Simulation summary

Compound	Symmetry	System	Functional	Remark	Largest ratio of power factor to scattering time at 300 K [×10¹⁰ W/(m K² s)]	Largest ratio of power factor to scattering time at 600 K [×10¹⁰ W/(m K² s)]	Largest ratio of power factor to scattering time at 900 K [×10¹⁰ W/(m K² s)]
RhSnSbO6	P42nm	electrons	r²SCAN + spin-orbit coupling	-	8.1	24	42
InSnSbSe	#160	mobile electrons	HSE06 + spin-orbit coupling	-	1.4	4.6	9.8
Cs3SiF7	P4/mbm	electrons	HSE06 + spin-orbit coupling	-	2.8	7.6	14
AuInO2	#166	mobile electrons	r²SCAN + spin-orbit coupling	The undoped crystal's own electrons and holes change the coefficient by 10 μV/K or more up to 10¹⁸ per cm³ at 300 K, up to 10¹⁹ at 600 K and up to 10²⁰ at 900 K, and the second set's often at heavier doping and lower temperature too. Those values, of which some even have their sign reversed, hang on the gap, and on giving electrons and holes the same relaxation time. r2SCAN usually makes a gap too narrow. HSE06 gives these bands a gap of 0.95 eV	2.8	7.3	13